C vacancy near the interface of SiO2 on 4H-SiC(11-20), 4-fold Si-coordinated site in 4H-SiC, 2.2 Å away from interface 2 / r²SCAN (remark: one site in one model; one charge is only metastable; the defect moves or rebonds away from this site; a charge may be bound only by the small cell; the same calculation in HSE06 missed its lab check) / transition level above valence band of 4H-SiC (0/-1): 3.04 eV / transition level above valence band of 4H-SiC (-1/-2): 2.69 eV